Calculated properties

According to ωB97M-V//ωB97X-D3(BJ), the gas-phase dissociation Ti(OMe)3(OSiMe3)⁺ → Ti(OMe)2(OSiMe3)⁺ + OCH3 (remark: not checked against measurements) has a dissociation energy at 0 K of 1.88 eV.

According to ωB97M-V//ωB97X-D3(BJ), the gas-phase dissociation ScH(OiPr)2⁻ → Sc(OiPr)2 + H⁻ (remark: not checked against measurements) has a dissociation energy at 0 K of 2.71 eV.

At the ωB97M-V//ωB97X-D3(BJ) level, the gas-phase dissociation P(NEtMe)2(OH)⁺ → P(NEtMe)(OH)⁺ + NEtMe (remark: not checked against measurements) shows a dissociation energy at 0 K of 1.66 eV.

At the ωB97M-V//ωB97X-D3(BJ) level, the gas-phase dissociation PtF(acac)⁻ → PtF⁻ + acac (acac: acetylacetonato) (remark: not checked against measurements) shows a dissociation energy at 0 K of 3.44 eV.

At the ωB97M-V//ωB97X-D3(BJ) level, the gas-phase dissociation CoCp(CO)(OH2)⁺ → CoCp(OH2) + CO⁺ (remark: not checked against measurements) shows a dissociation energy at 0 K of 9.32 eV.

According to ωB97M-V//ωB97X-D3(BJ), the gas-phase dissociation MnCp(CO)(NH3)⁻ (in loosely held pieces) → Mn(CO)(NH3)⁻ + Cp (remark: not checked against measurements; spin-contaminated; a ground state's spin is unsure) has a dissociation energy at 0 K of 3.32 eV.

According to ωB97M-V//ωB97X-D3(BJ), the gas-phase dissociation TaF5(NCMe)⁻ → TaF4(NCMe)⁻ (rearranged) + F (NCMe: acetonitrile) (remark: not checked against measurements; the ion may have a lower form) has a dissociation energy at 0 K of 4.41 eV.

According to ωB97M-V//ωB97X-D3(BJ), the gas-phase dissociation Si(NMe2)2(OiPr)⁺ → Si(NMe2)(OiPr) + NMe2⁺ (rearranged) (remark: not checked against measurements) has a dissociation energy at 0 K of 2.45 eV.

According to ωB97M-V//ωB97X-D3(BJ), the gas-phase dissociation Mn(OH)(Me-amd)⁺ → Mn(OH)⁺ + Me-amd (Me-amd: N,N'-dimethylacetamidinato) (remark: not checked against measurements) has a dissociation energy at 0 K of 3.99 eV.

At the ωB97M-V//ωB97X-D3(BJ) level, the gas-phase dissociation Me2S⁺ → SMe⁺ (rearranged) + CH3 (parent molecule: dimethyl sulfide) (remark: not checked against measurements) shows a dissociation energy at 0 K of 2.40 eV.

According to ωB97M-V//ωB97X-D3(BJ), the gas-phase dissociation TiCl3(Me-amd)⁺ → TiCl2(Me-amd) + Cl⁺ (Me-amd: N,N'-dimethylacetamidinato) (remark: not checked against measurements) has a dissociation energy at 0 K of 7.96 eV.

At the ωB97M-V//ωB97X-D3(BJ) level, the gas-phase dissociation YEt2(NH2)⁻ (rearranged) → YEt(NH2)⁻ + C2H5 (remark: not checked against measurements) shows a dissociation energy at 0 K of 2.26 eV.

At the ωB97M-V//ωB97X-D3(BJ) level, the gas-phase dissociation Se(NEt2)(OH)⁻ → Se(NEt2)⁻ + OH (remark: not checked against measurements) shows a dissociation energy at 0 K of 1.33 eV.

At the ωB97M-V//ωB97X-D3(BJ) level, the gas-phase dissociation GaMe2(iPr-amd)⁺ → GaMe(iPr-amd) + CH3⁺ (iPr-amd: N,N'-diisopropylacetamidinato) (remark: not checked against measurements) shows a dissociation energy at 0 K of 5.86 eV.

At the ωB97M-V//ωB97X-D3(BJ) level, the dissociation of gaseous ZrCl$_3$(NiPr$_2$)⁻ into ZrCl$_3$ and NiPr$_2$⁻ (remark: not checked against measurements) shows a dissociation energy at 0 K of 4.28 eV.